Nb2Se3 (#11)
functional: r2SCAN+rVV10
current spin polarisation (positive for majority spin): 0.00 %
√⟨v_F²⟩: 2.53 10⁵ m/s
minimum directional plasma frequency: 1.28 eV
resistivity–mean free path product: 43.0 10⁻¹⁶ Ω m²
ρ0λ along the optimal transport axis: 25.8 10⁻¹⁶ Ω m²
ρλ along the worst axis: 69.7 10⁻¹⁶ Ω m²

CuInGeSe4 (I-4)
functional: HSE06
computed minimum direct band gap: 1.73 eV

BaAg2O2 (#141)
functional: a thermal average over PBEsol's bands (fitted to HSE06's)
m*_cond (electrons, HSE06 bands): 0.828 m_0

Pd2GaTe (P21/c), gap: HSE06, wavelength: 365, period: 100, width: 30, height: 150
functional: an index that was given by hand
remark: with an index that was given by hand
extinction ratio of the wire grid at 365 nm: 25.9 dB
365 nm transmittance as a wire-grid polarizer: 66 %
optical constant n of the film at a wavelength of 365 nm: 2.05
film extinction coefficient at 365 nm: 2.68

AgIn2PSe2 (#119)
functional: r2SCAN+rVV10
phonon thermal conductivity κph in the direction where it is highest, from the Boltzmann equation with r2SCAN at room temperature: 1.54 W/(m K)

CuGa5Se8 (#111)
functional: r²SCAN
V/N: 23.9 A^3/atom

Mg2In2Se5 (#164)
functional: r²SCAN
V/N: 26.3 A^3/atom

RhSnS (P21/c)
functional: Boltzmann equation in r2SCAN+rVV10
coherence fraction κC/(κP + κC) at room temperature from r2SCAN BTE calculations: 0.60 %
max/min LTC anisotropy at room temperature (DFT-r2SCAN + BTE): 1.12
lattice thermal conductivity along the least conductive direction at room temperature (BTE, r2SCAN): 14.90 W/(m K)
average phonon broadening relative to mode frequency at room temperature from the BTE with the r2SCAN functional: 0.62 %
directionally averaged lattice thermal conductivity κL at room temperature from the r2SCAN phonon BTE: 15.65 W/(m K)

Zr3O (#65)
functional: r²SCAN
line resistivity at 8 nm linewidth and 300 K (square cross-section, r2SCAN with any spin-orbit coupling correction): 27.4 μΩ cm
Drude relaxation time at room temperature (r2SCAN, with any spin-orbit correction): 13.2 fs
Ziman resistivity ρe-ph at T = 77 K (r²SCAN plus SOC correction, if any): 3.21 μΩ cm
ħω_p (r2SCAN, incl. any SOC correction): 3.83 eV
(1/ρ)(dρ/dT) of the phonon-limited resistivity at room temperature in r2SCAN with any SOC correction: 0.379 % per K
maximum-to-minimum directional resistivity ratio from r2SCAN with any spin-orbit coupling correction: 2.38

CuZn2AlTe4 (#121)
functional: Boltzmann equation in the hybrid HSE06
off-diagonal fraction κOD/κL at room temperature from phonon Boltzmann transport at the HSE06 level: 0.89 %
κ_lat anisotropy (most conductive over least conductive direction) at room temperature in HSE06: 1
smallest principal value of the lattice thermal conductivity tensor at room temperature (HSE06): 9.94 W/(m K)
mean relative phonon linewidth at room temperature (HSE06): 1.1 %
mean phonon thermal conductivity at room temperature from Boltzmann transport with the HSE06 hybrid functional: 9.97 W/(m K)

Sc5Pt4Ge6 (#71)
functional: r²SCAN
V/N: 17.5 A^3/atom

SrPdTeO6 (#163)
functional: r2SCAN+rVV10
bulk modulus: 109 GPa